Simulation summary

corundum (aluminum(III) oxide), calcium substitutional on aluminum (Ca_Al), charge +1, spin 1, about C1 symmetry, nucleus: O with 4 Al at 1.87 to 2.16 Å and 1 O at 2.14 Å, with the most spin, mean of 2 alike by HSE06 => ¹⁷O HFC principal value Aii (lowest in magnitude) 8.93 MHz, principal component of A(¹⁷O) with the second-largest magnitude 9.05 MHz, ¹⁷O HFC principal value Aii (greatest in magnitude) -106 MHz, core contribution to the ¹⁷O Fermi contact term 32.3 MHz
baddeleyite-type hafnium(IV) oxide, tungsten-vacancy pair (W_Hf–V_O), charge -1, spin 3/2, on the O site with 3 Hf at a mean 2.08 Å, about C1 symmetry, nucleus: O with 1 W at 2.02 Å and 2 Hf at 2.02 to 2.09 Å, 2.02 Å from the atom with the most spin by HSE06 => ¹⁷O HFC principal value Aii (lowest in magnitude) 0.75 MHz, principal component of A(¹⁷O) with the second-largest magnitude -1.81 MHz, ¹⁷O HFC principal value Aii (greatest in magnitude) 5.34 MHz, core contribution to the ¹⁷O Fermi contact term 1.71 MHz
monoclinic ZrO2 [P21/c], W on Zr's site, charge +1, spin 1/2, about C1 symmetry, nucleus: O with 1 W at 2.02 Å and 2 Zr at 2.10 Å, 2.02 Å from the atom with the most spin by HSE06 => ¹⁷O HFC principal value Aii (lowest in magnitude) 3.89 MHz, principal component of A(¹⁷O) with the second-largest magnitude -5.51 MHz, ¹⁷O HFC principal value Aii (greatest in magnitude) 5.72 MHz, core contribution to the ¹⁷O Fermi contact term 0.59 MHz
MgO [Fm-3m], Ti on Mg's site next to interstitial H, charge 0, spin 1/2, about Cs symmetry, nucleus: O with 5 Mg at 2.11 to 2.14 Å and 1 Ti at 2.15 Å, 2.15 Å from the atom with the most spin, mean of 2 alike by HSE06 => ¹⁷O HFC principal value Aii (lowest in magnitude) -1.73 MHz, principal component of A(¹⁷O) with the second-largest magnitude 2.72 MHz, ¹⁷O HFC principal value Aii (greatest in magnitude) 3.17 MHz, core contribution to the ¹⁷O Fermi contact term 0.18 MHz